LiCd, (111) film, about 8 Å thick; PBE+D3(BJ); work function: 4.02 eV
SnBiSbTe₄ [R3m], nanosheet, 2-layer; rev-vdW-DF2 (remark: doubtful); ionization potential: 4.96 eV
SnGeSb₄Se₈ [Cm]; PET-OMAD-S+D3(BJ) (machine-learned potential); energy of formation: -0.27 eV per atom
Ba₂AlSb (010) surface [Amm2], 7.9 Å thick film; GGA-PBE; work function: 2.98 eV
L12 Fe₃Ga (111) surface, 8.3 Å thick film; GGA-PBEsol; work function: 4.93 eV
RuCuAl [F4̄3m], Sn(Al), sublattice concentration 1/8; r²SCAN (remark: doubtful: the moment doesn't fit the electron count, so bands are partly filled on this k-mesh); net spin moment of the cell: 0.898 μB; largest spin moment on one atom: 0.233 μB
Sn₃GeSi₄C₈ [R3m]; PET-MAD-S 1.6 (machine-learned potential); bulk modulus: 181 GPa
Ruddlesden-Popper Sr₂MnO₄, neutral Cuᵢ, 28-site supercell; PW91 (remark: doubtful: the moment doesn't fit the electron count, so bands are partly filled on this k-mesh); net spin moment of the cell: 0.778 μB; largest spin moment on one atom: 2.879 μB